Computed values

Calculations on *H2O + *Cl → *HCl + *OH on Cu(111) with rev-vdW-DF2 (remark: not checked against measurements) yield an energy of reaction with all species adsorbed separately of 1.13 eV. Calculations on the reaction OH* + aniline → NHPh* + H2O on Cu native-oxide surrogate, Cu2O(100) with 5.6 bridging OH per square nanometer (1.43 nm² cell) with r2SCAN+rVV10 (remark: not checked against measurements) yield an adsorbed-product state energy with respect to the isolated reactants of -0.92 eV, a reaction energy from the separated reactants to the separated products of -0.31 eV and a ΔE_des (gaseous product) of 0.61 eV.